Simulation summary

formula	system	method	remark	ΔE$_{B}$(In 1s, initial state) with respect to the pristine-film In average [eV]	initial-state In 1s core-level shift (CLS) from the same atom's binding energy in the pristine structure [eV]
amorphous In-Ga-Zn oxide (In:Ga:Zn = 1:4:1)	In atom (bonded to 5 O; 3.08 Å from the defect) at an O vacancy holding one H (charge -1; as H on metal; the missing O was bonded to 3 Ga; nearest metals Ga at 1.5 Å, Ga at 1.6 Å, Ga at 2.1 Å, Ga at 2.7 Å and Ga at 3.4 Å)	r²SCAN	not checked against measurements; a learned potential made the glass; metals trap two of the electrons, and in HSE06 such forms are almost never as stable as charge +1; without the cell's charged background, about 0.2 eV higher per unit of positive charge; with the core hole its sign may differ	0.03	-0.26
low-density amorphous InGaZnO$_{4}$ (5.53 g/cm³)	In atom (bonded to 4 O and 1 H; to 5 O without the defect; 2.18 Å from the defect) at an O vacancy holding one H (charge +1; as H on metal; the missing O was bonded to 1 In and 2 Ga; nearest metals Ga at 1.8 Å, Ga at 1.8 Å, In at 2.2 Å, Zn at 3.4 Å and In at 3.4 Å)	r²SCAN	not checked against measurements; a learned potential made the glass; without the cell's charged background, about 0.2 eV higher per unit of positive charge; with the core hole its sign may differ	0.94	0.54
amorphous 5:1:3 indium-gallium-zinc oxide	In atom (bonded to 6 O; 3.62 Å from the defect) at interstitial H (charge +1; as a hydroxyl; nearest metals Zn at 2.3 Å, Zn at 2.6 Å, In at 2.6 Å, In at 2.6 Å and Ga at 2.8 Å)	r²SCAN	not checked against measurements; a learned potential made the glass; without the cell's charged background, about 0.2 eV higher per unit of positive charge; with the core hole its sign may differ	-0.04	0.04
amorphous 4:2:3 indium-gallium-zinc oxide	In atom (bonded to 5 O; 2.78 Å from the defect) at interstitial H (charge -1; as a hydroxyl; nearest metals In at 2.3 Å, In at 2.5 Å, Zn at 2.5 Å, In at 2.6 Å and In at 2.8 Å)	r²SCAN	not checked against measurements; a learned potential made the glass; metals trap two of the electrons, and in HSE06 such forms are almost never as stable as charge +1; without the cell's charged background, about 0.2 eV higher per unit of positive charge; with the core hole its sign may differ	0.29	0.17
amorphous 2:1:1 indium-gallium-zinc oxide	In atom (bonded to 6 O; 2.60 Å from the defect) at interstitial H (charge +1; as a hydroxyl; nearest metals Zn at 2.3 Å, Zn at 2.3 Å, In at 2.6 Å, Ga at 2.8 Å and In at 3.0 Å)	r²SCAN	not checked against measurements; a learned potential made the glass; without the cell's charged background, about 0.2 eV higher per unit of positive charge; with the core hole its sign may differ	0.28	0.03
amorphous indium-zinc oxide (5:1 In:Zn)	In atom (with a share of the trapped electrons; neighbours O at 2.12, 2.16 and 2.23 Å; nearest metal In at 2.84 Å; 2.12 Å from the defect) at an O vacancy (charge 0; the missing O was bonded to 4 In; nearest metals In at 2.1 Å, In at 2.2 Å, In at 2.6 Å, In at 2.7 Å and Zn at 3.3 Å)	r²SCAN	not checked against measurements; a learned potential made the glass; the structure isn't a minimum in HSE06; with the core hole its sign may differ	0.65	0.32
amorphous indium-zinc oxide (1:1 In:Zn)	In atom (bonded to 5 O; 3.41 Å from the defect) at an O vacancy holding two H (charge 0; as two H on metals; the missing O was bonded to 4 In; nearest metals In at 2.1 Å, In at 2.2 Å, In at 2.2 Å, In at 2.3 Å and Zn at 3.5 Å)	r²SCAN	not checked against measurements; a learned potential made the glass; with the core hole its sign may differ	-0.29	-0.08
amorphous 3:1:1 indium-gallium-zinc oxide	In atom (bonded to 6 O; 3.71 Å from the defect) at an O vacancy (charge 0; the missing O was bonded to 2 In, 1 Ga and 1 Zn; nearest metals In at 1.4 Å, Ga at 1.7 Å, Zn at 2.5 Å, In at 2.5 Å and In at 3.7 Å)	r²SCAN	not checked against measurements; a learned potential made the glass; with the core hole its sign may differ	-0.03	0.04
amorphous indium-zinc oxide (1:3 In:Zn)	In atom (bonded to 6 O; 3.39 Å from the defect) at an O vacancy holding two H (charge 0; as two H on metals; the missing O was bonded to 1 In and 3 Zn; nearest metals Zn at 2.1 Å, Zn at 2.1 Å, Zn at 2.3 Å, In at 2.3 Å and Zn at 3.2 Å)	r²SCAN	not checked against measurements; a learned potential made the glass; with the core hole its sign may differ	-0.22	-0.08
amorphous 10:1:1 indium-gallium-zinc oxide	In atom (bonded to 5 O; 2.64 Å from the defect) at interstitial H (charge +1; as a hydroxyl; nearest metals In at 2.6 Å, In at 2.7 Å, In at 2.8 Å, Ga at 3.0 Å and In at 3.2 Å)	r²SCAN	not checked against measurements; a learned potential made the glass; without the cell's charged background, about 0.2 eV higher per unit of positive charge; with the core hole its sign may differ	0.57	0.35
amorphous 1:3:2 indium-gallium-zinc oxide	In atom (bonded to 4 O and 1 H; to 5 O without the defect; 1.99 Å from the defect) at an O vacancy holding one H (charge +1; as H on metal; the missing O was bonded to 2 In, 1 Ga and 1 Zn; nearest metals In at 2.1 Å, In at 2.2 Å, Ga at 2.2 Å, Zn at 2.6 Å and Zn at 3.6 Å)	r²SCAN	not checked against measurements; a learned potential made the glass; without the cell's charged background, about 0.2 eV higher per unit of positive charge; with the core hole its sign may differ	0.39	0.50
amorphous 3:1:2 indium-gallium-zinc oxide	In atom (bonded to 5 O; to 6 O without the defect; 2.40 Å from the defect) at an O vacancy holding one H (charge +1; as H on metal; the missing O was bonded to 2 In and 1 Ga; nearest metals Ga at 1.8 Å, In at 2.2 Å, In at 2.4 Å, Ga at 3.4 Å and Zn at 3.5 Å)	r²SCAN	not checked against measurements; a learned potential made the glass; without the cell's charged background, about 0.2 eV higher per unit of positive charge; with the core hole its sign may differ	-0.24	0.18
amorphous 2:2:1 indium-gallium-zinc oxide	In atom (bonded to 6 O; 2.99 Å from the defect) at interstitial H (charge -1; as H on metal; nearest metals Ga at 1.8 Å, In at 2.0 Å, In at 2.7 Å, In at 3.0 Å and Ga at 3.0 Å)	r²SCAN	not checked against measurements; a learned potential made the glass; usually not the lowest form at this charge; without the cell's charged background, about 0.2 eV higher per unit of positive charge; with the core hole its sign may differ	0.29	0.11
amorphous 1:2:1 indium-gallium-zinc oxide	In atom (bonded to 5 O; 2.91 Å from the defect) at interstitial H (charge +1; as a hydroxyl; nearest metals Ga at 2.5 Å, In at 2.7 Å, Zn at 2.7 Å, In at 2.9 Å and Ga at 2.9 Å)	r²SCAN	not checked against measurements; a learned potential made the glass; without the cell's charged background, about 0.2 eV higher per unit of positive charge; with the core hole its sign may differ	0.23	0.23
amorphous indium-gallium oxide (2:1 In:Ga)	In atom (bonded to 6 O; 3.93 Å from the defect) at an O vacancy (charge +2; the missing O was bonded to 2 In and 2 Ga; nearest metals Ga at 2.2 Å, In at 2.6 Å, In at 2.7 Å, Ga at 2.7 Å and Ga at 3.4 Å)	r²SCAN	not checked against measurements; a learned potential made the glass; without the cell's charged background, about 0.2 eV higher per unit of positive charge; with the core hole its sign may differ	0.08	0.06
amorphous indium-gallium oxide (3:1 In:Ga)	In atom (bonded to 6 O; to 7 O without the defect; 2.49 Å from the defect) at interstitial H (charge +1; as a hydroxyl; nearest metals Ga at 2.4 Å, In at 2.5 Å, Ga at 2.5 Å, In at 2.5 Å and In at 2.6 Å)	r²SCAN	not checked against measurements; a learned potential made the glass; the structure isn't a minimum in HSE06; without the cell's charged background, about 0.2 eV higher per unit of positive charge; with the core hole its sign may differ	0.05	0.29
amorphous 3:2:1 indium-gallium-zinc oxide	In atom (bonded to 5 O; 3.69 Å from the defect) at interstitial H (charge -1; as H on metal; nearest metals Ga at 1.6 Å, In at 2.5 Å, In at 2.7 Å, Ga at 3.2 Å and Ga at 3.3 Å)	r²SCAN	not checked against measurements; a learned potential made the glass; usually not the lowest form at this charge; includes a lasting rearrangement of the glass; without the cell's charged background, about 0.2 eV higher per unit of positive charge; with the core hole its sign may differ	0.37	0.07
amorphous indium-gallium oxide (1:5 In:Ga)	In atom (bonded to 6 O; 3.06 Å from the defect) at interstitial H (charge -1; as H on metal; nearest metals Ga at 1.7 Å, In at 2.3 Å, Ga at 2.5 Å, In at 2.8 Å and In at 3.1 Å)	r²SCAN	not checked against measurements; a learned potential made the glass; usually not the lowest form at this charge; without the cell's charged background, about 0.2 eV higher per unit of positive charge; with the core hole its sign may differ	-0.09	-0.04